{"formula": "process CH3C(O)OOH + SiH(OH)2(SiH3) → CH3COOH + SiH(OH)2(OSiH3) in the aqueous phase", "case": "1 mol dm⁻³ in pure water, undissociated forms, no explicit solvent", "xc": "PBE0-D3(BJ)/SMD//B3LYP-D4", "remark": "checked against only a few measurements", "Gibbs energy of reaction at 25 °C [kJ/mol]": -524.3}
{"formula": "Sn(OH)3(OIn(OH)2(H2O)) → P(O)(OH)2(OIn(OH)2(H2O)) step in water (consuming H3PO4 and releasing Sn(OH)4)", "case": "1 mol dm⁻³ in pure water, undissociated forms, no explicit solvent", "xc": "PBE0-D3(BJ)/SMD//B3LYP-D4", "remark": "checked against only a few measurements", "Gibbs energy of reaction at 25 °C [kJ/mol]": -45.0}